{"compound": "face-centered cubic gold(100)/tetragonal iron platinum (100) interface, fit 2", "method": "r2SCAN+rVV10", "separation work [J/m²]": 2.95, "minimum atom–atom distance between film and substrate [Å]": 2.58, "Φ(Au) − Φ(FePt) [eV]": 1.21}